Task: estimate the the Boltzmann equation for a metal (on r²SCAN's electron-phonon coupling, with PBEsol's spin-orbit correction) result for BiSc4Te3 (space group P-6m2, No. 187) (spin-orbit: if heavy).
Answer: phonon-limited electrical resistivity at 300 K (r2SCAN, including any spin-orbit correction) 38.63 μΩ-cm, minimum over directions of the phonon-limited resistivity ρ at 300 K (r2SCAN, with SOC correction if any) 31.14 μΩ-cm, resistivity along the most resistive direction divided by that along the least resistive (r²SCAN, any spin-orbit correction included) 1.41, electronic mean free path ℓ at T = 300 K from r²SCAN, with any spin–orbit coupling correction included 6.8 nm, τ_Drude(300 K) 16.5 fs and ρ(300 K) for 8 nm × 8 nm wire (r2SCAN, SOC-corrected where applicable) 51.4 μΩ-cm

Q: What does the Boltzmann equation for a metal (on r²SCAN's electron-phonon coupling, with PBEsol's spin-orbit correction) give for ordered Hf0.5Zr0.5 (space group P-6m2, No. 187) (spin-orbit: if heavy)?
A: The phonon-limited electrical resistivity at 300 K (r2SCAN, including any spin-orbit correction) is 41.02 μΩ-cm, the minimum over directions of the phonon-limited resistivity ρ at 300 K (r2SCAN, with SOC correction if any) is 40.04 μΩ-cm, the resistivity along the most resistive direction divided by that along the least resistive (r²SCAN, any spin-orbit correction included) is 1.04, the electronic mean free path ℓ at T = 300 K from r²SCAN, with any spin–orbit coupling correction included is 4.7 nm, the τ_Drude(300 K) is 10.3 fs and the ρ(300 K) for 8 nm × 8 nm wire (r2SCAN, SOC-corrected where applicable) is 61.0 μΩ-cm.

Q: What does the Boltzmann equation for a metal (on r²SCAN's electron-phonon coupling, with PBEsol's spin-orbit correction) give for Hf4GaGe (space group P4/mcc, No. 124) (spin-orbit: if heavy)?
A: The phonon-limited electrical resistivity at 300 K (r2SCAN, including any spin-orbit correction) is 33.28 μΩ-cm, the electrical resistivity due to phonon scattering at 300 K along the least resistive direction is 21.15 μΩ-cm, the ratio of the resistivity along the least conductive direction to that along the most conductive is 2.21, the electronic mean free path ℓ at T = 300 K from r²SCAN, with any spin–orbit coupling correction included is 5.6 nm, the τ_Drude (300 K, r2SCAN, SOC-corrected where applicable) is 12.0 fs and the ρ(300 K) for 8 nm × 8 nm wire (r2SCAN, SOC-corrected where applicable) is 29.0 μΩ-cm.

Q: What does phonons alone in r²SCAN, at 300 K give for Ti6ON2 (space group P-31m, No. 162) (spin-orbit: if heavy)?
A: The phonon-limited electrical resistivity at 300 K (r2SCAN, including any spin-orbit correction) is 97.15 μΩ-cm and the electronic mean free path ℓ at T = 300 K from r²SCAN, with any spin–orbit coupling correction included is 1.8 nm.

Q: What does phonons alone in r²SCAN, at 300 K give for Ti3Cu4Ga4 (space group Immm) (spin-orbit: if heavy)?
A: The phonon-limited electrical resistivity at 300 K (r2SCAN, including any spin-orbit correction) is 37.31 μΩ-cm and the electronic mean free path ℓ at T = 300 K from r²SCAN, with any spin–orbit coupling correction included is 6.8 nm.

Q: What does the Boltzmann equation for a metal (on r²SCAN's electron-phonon coupling, with PBEsol's spin-orbit correction) give for Zr2GeTe (space group P63/mmc, No. 194) (spin-orbit: if heavy)?
A: The phonon-limited electrical resistivity at 300 K (r2SCAN, including any spin-orbit correction) is 33.30 μΩ-cm, the minimum over directions of the phonon-limited resistivity ρ at 300 K (r2SCAN, with SOC correction if any) is 30.09 μΩ-cm, the resistivity along the most resistive direction divided by that along the least resistive (r²SCAN, any spin-orbit correction included) is 1.41, the electronic mean free path ℓ at T = 300 K from r²SCAN, with any spin–orbit coupling correction included is 13.0 nm, the τ_Drude (300 K, r2SCAN, SOC-corrected where applicable) is 26.1 fs and the ρ(300 K) for 8 nm × 8 nm wire (r2SCAN, SOC-corrected where applicable) is 66.7 μΩ-cm.

Task: estimate the the Boltzmann equation for a metal (on r²SCAN's electron-phonon coupling, with PBEsol's spin-orbit correction) result for WReCoB2 (space group Imm2, No. 44) (spin-orbit: if heavy).
Answer: phonon-limited electrical resistivity at 300 K (r2SCAN, including any spin-orbit correction) 37.96 μΩ-cm, electrical resistivity due to phonon scattering at 300 K along the least resistive direction 28.56 μΩ-cm, ratio of the resistivity along the least conductive direction to that along the most conductive 2.03, electronic mean free path ℓ at T = 300 K from r²SCAN, with any spin–orbit coupling correction included 4.4 nm, τ_Drude (300 K, r2SCAN, SOC-corrected where applicable) 11.2 fs and ρ(300 K) for 8 nm × 8 nm wire (r2SCAN, SOC-corrected where applicable) 40.1 μΩ-cm

Q: What does the Boltzmann equation for a metal (on r²SCAN's electron-phonon coupling, with PBEsol's spin-orbit correction) give for YZrPt6 (space group Fm-3m, No. 225) (spin-orbit: if heavy)?
A: The phonon-limited electrical resistivity at 300 K (r2SCAN, including any spin-orbit correction) is 15.63 μΩ-cm, the minimum over directions of the phonon-limited resistivity ρ at 300 K (r2SCAN, with SOC correction if any) is 15.63 μΩ-cm, the resistivity along the most resistive direction divided by that along the least resistive (r²SCAN, any spin-orbit correction included) is 1.00, the electronic mean free path ℓ at T = 300 K from r²SCAN, with any spin–orbit coupling correction included is 16.3 nm, the τ_Drude (300 K, r2SCAN, SOC-corrected where applicable) is 23.5 fs and the ρ(300 K) for 8 nm × 8 nm wire (r2SCAN, SOC-corrected where applicable) is 32.9 μΩ-cm.